Crystal	Symmetry	Case	Method	Remark	Result
4Hb-tantalum(IV) selenide	P63/mmc, No. 194	vanadium incorporated on the tantalum sublattice (site 2 of 2), 6.25% V	rVV10	doubtful	net spin moment of the cell 2.469 μB
trirutile Bi2MgO6	-	Sc_Bi, 1 in 8	GGA-PBEsol	doubtful: the moment doesn't fit the electron count, so bands are partly filled on this k-mesh	net spin moment of the cell 0.889 μB; largest spin moment on one atom 0.234 μB
barium beryllium nitride BaBe2N2	I4/mcm, No. 140	neutral N_i, 30-atom cell	PBEsol+SOC	-	net spin moment of the cell 0.999 μB; largest spin moment on one atom 0.269 μB; largest orbital moment on one atom, in size 0.000 μB
Cd3Se2Te	Fdd2, No. 43	neutral V_Cd (site 3 of 3), 24-atom cell	GGA-PBEsol	doubtful	net spin moment of the cell 0.321 μB; largest spin moment on one atom 0.077 μB
geikielite (magnesium titanium trioxide)	R-3, No. 148	Na_Ti, 1 in 8	GGA-PBEsol	-	net spin moment of the cell 3 μB; largest spin moment on one atom 0.517 μB
anatase titanium(IV) oxide	I41/amd, No. 141	As_O, 1 in 20	r²SCAN	-	net spin moment of the cell 1 μB; largest spin moment on one atom 0.400 μB
hafnium vanadium oxide Hf3VO8	C2/m, No. 12	neutral v_O (site 3 of 3), 36-atom cell	r²SCAN	-	net spin moment of the cell 5 μB; largest spin moment on one atom 1.558 μB
V2O5	Fdd2	neutral O vacancy (site 3 of 3), 28-atom cell	r²SCAN	-	net spin moment of the cell 2 μB; largest spin moment on one atom 0.879 μB
cesium scandium cadmium bromide CsScCdBr6	P312, No. 149	S_Br, 1 in 18	r²SCAN	-	net spin moment of the cell 1 μB; largest spin moment on one atom 0.683 μB
Ga3SiCN3	Pm, No. 6	neutral V_C, 32-atom cell	LDA	doubtful: the moment doesn't fit the electron count, so bands are partly filled on this k-mesh	net spin moment of the cell 1.855 μB; largest spin moment on one atom 0.278 μB
Rb2KVOF5	I4mm	Ba substituting for Rb, 1 in 6	PBEsol+SOC	-	net spin moment of the cell 3.999 μB; largest spin moment on one atom 1.373 μB; largest orbital moment on one atom, in size 0.091 μB
24R-carborundum	-	Re_Si (site 6 of 8), 4.17% Re	MVS	doubtful: the moment doesn't fit the electron count, so bands are partly filled on this k-mesh	net spin moment of the cell 1.515 μB; largest spin moment on one atom 1.104 μB
AlSb	F-43m	Na substituting for Al, 1 in 16	r2SCAN0	doubtful	net spin moment of the cell 0.250 μB; largest spin moment on one atom 0.031 μB
ferric orthophosphate	C2, No. 5	As_P, 1 in 4	GGA-PBEsol	-	net spin moment of the cell 0.000 μB; largest spin moment on one atom 3.715 μB
distrontium stannate	Cmce, No. 64	Cu_Sn, 1 in 4	r2SCAN+rVV10	-	net spin moment of the cell 1 μB; largest spin moment on one atom 0.520 μB
potassium sodium thallium iodide K2NaTlI4	P2/m, No. 10	Se_I (next to 3 K, 2 Na and 1 Tl), 1 in 16	r²SCAN	-	net spin moment of the cell 1 μB; largest spin moment on one atom 0.373 μB
Zn3Mg2S4Se	Cm, No. 8	neutral V_Zn (next to 4 S), 30-atom cell	SOGGA11	doubtful: the moment doesn't fit the electron count, so bands are partly filled on this k-mesh	net spin moment of the cell 0.657 μB; largest spin moment on one atom 0.122 μB
rubidium potassium gold antimonide RbKAuSb	P21/m, No. 11	Ca_Rb, 1 in 8	AM05	doubtful	net spin moment of the cell 0.003 μB; largest spin moment on one atom 0.000 μB
Al7N2As5	Cm, No. 8	Cd_Al (site 4 of 4), 1 in 14	SCAN+rVV10	doubtful	net spin moment of the cell 0.304 μB; largest spin moment on one atom 0.055 μB
zinc rhenium fluoride ZnReF6	R-3, No. 148	O_F, 16.7% O	GGA-PBEsol	-	net spin moment of the cell 2 μB; largest spin moment on one atom 0.916 μB
KCr5Se8	C2/m	neutral Cr vacancy (site 2 of 3), 28-atom cell	r2SCAN+rVV10	doubtful: the moment doesn't fit the electron count, so bands are partly filled on this k-mesh	net spin moment of the cell 24.22 μB; largest spin moment on one atom 3.072 μB
weberite (AlMgNa2F7)	-	neutral V_F (next to 1 Al and 1 Mg), 44-atom cell	GGA-PBEsol	-	net spin moment of the cell 1 μB; largest spin moment on one atom 0.059 μB
CsH4MnO2F4	C2/c, No. 15	neutral V_F (site 2 of 2), 24-atom cell	r²SCAN	-	net spin moment of the cell 9 μB; largest spin moment on one atom 4.426 μB
ordered Sc0.4In0.6N	R3m, No. 160	neutral V_Sc (site 2 of 2), 30-atom cell	r²SCAN	-	net spin moment of the cell 3 μB; largest spin moment on one atom 0.732 μB